At the DFT (r2SCAN) level, La2 Ni1 Sb1 (Pnma) shows a mass density of 6.78 g/cc, a formation energy ΔE_cp relative to the most competing phases of -21 meV per atom, an atomization energy per atom of 4.69 eV atom⁻¹ and a density of states at the Fermi level of 0.27 per eV per atom.

At the DFT (r2SCAN) level, Au1 Ba1 Ge1 Zn2 (I4mm) shows a mass density of 8.10 g/cc, a formation energy ΔE_cp relative to the most competing phases of 6 meV per atom, an atomization energy per atom of 2.97 eV atom⁻¹ and a density of states at the Fermi level of 0.33 per eV per atom.

At the DFT (r2SCAN) level, Ba3 Ga1 O5 (I4/mcm) shows a mass density of 6.02 g/cc, a formation energy ΔE_cp relative to the most competing phases of 57 meV per atom, an atomization energy per atom of 5.09 eV atom⁻¹ and a density of states at the Fermi level of 0.58 per eV per atom.

At the DFT (r2SCAN) level, V2CAs MAX phase shows a mass density of 6.66 g/cc, a formation energy ΔE_cp relative to the most competing phases of 12 meV per atom, an atomization energy per atom of 5.58 eV atom⁻¹ and a density of states at the Fermi level of 0.59 per eV per atom. Experimentally, V2CAs (P63/mmc) has a density of 6.63 g/cm³ (theoretical density from lattice parameters).

At the r2SCAN+U level, Fe1 O6 Y3 (Cmc21) shows a mass density of 5.22 g/cc and a formation energy ΔE_cp relative to the most competing phases of 16 meV per atom.

At the r2SCAN+U+rVV10 level, Cl8 Fe2 Zn1 (C2/m) shows a mass density of 3.11 g/cc and a formation energy ΔE_cp relative to the most competing phases of 48 meV per atom.

According to DFT (r2SCAN), BaIr2B2 (I4/mmm) has a mass density of 10.16 g/cc, a formation energy ΔE_cp relative to the most competing phases of -32 meV per atom, an atomization energy per atom of 6.34 eV atom⁻¹ and a density of states at the Fermi level of 0.23 per eV per atom.

According to r2SCAN+rVV10, Ti2Ni-type Mg2Pd has a mass density of 4.78 g/cc, a formation energy ΔE_cp relative to the most competing phases of -5 meV per atom, an atomization energy per atom of 3.20 eV atom⁻¹ and a density of states at the Fermi level of 0.37 per eV per atom.

According to DFT (r2SCAN), YNi5Zn7 (Imm2) has a mass density of 7.99 g/cc, a formation energy ΔE_cp relative to the most competing phases of 23 meV per atom, an atomization energy per atom of 3.18 eV atom⁻¹ and a density of states at the Fermi level of 0.45 per eV per atom.

According to r2SCAN+rVV10, LiGaSe2 (Pna21) has a mass density of 4.22 g/cc, a formation energy ΔE_cp relative to the most competing phases of -73 meV per atom and an atomization energy per atom of 3.55 eV atom⁻¹. In experiments on it, the density is 4.24 g/cm³ (single crystal, calculated from X-ray cell).

According to DFT (r2SCAN), Ge1 Mg1 O3 (P21/c) has a mass density of 4.27 g/cc, a formation energy ΔE_cp relative to the most competing phases of 6 meV per atom and an atomization energy per atom of 5.17 eV atom⁻¹. In the lab, Ge1 Mg1 O3 (ilmenite, R-3) shows a density of 4.97 g/cm³.

According to r2SCAN+U, V2WO6 (P42/mnm) has a mass density of 6.61 g/cc and a formation energy ΔE_cp relative to the most competing phases of -35 meV per atom. In experiments on it, the density is 6560 kg/m³.

At the hybrid DFT (HSE06) level, N2 Nb3 (Immm) shows a mass density of 8.38 g/cc and a formation energy ΔE_cp relative to the most competing phases of 107 meV per atom.

According to DFT (r2SCAN), Nb6RhPd (P4/mmm) has a mass density of 9.41 g/cc, a formation energy ΔE_cp relative to the most competing phases of 119 meV per atom, an atomization energy per atom of 6.15 eV atom⁻¹ and a density of states at the Fermi level of 0.81 per eV per atom.

At the DFT (r2SCAN) level, B2 TiCo (NSP calculation) shows a mass density of 6.90 g/cc, an atomization energy per atom of 4.95 eV atom⁻¹ and a density of states at the Fermi level of 1.413 per eV per atom.

At the r2SCAN+U level, Mn2 O8 Sn3 (P63mc) shows a mass density of 5.92 g/cc and a formation energy ΔE_cp relative to the most competing phases of 52 meV per atom.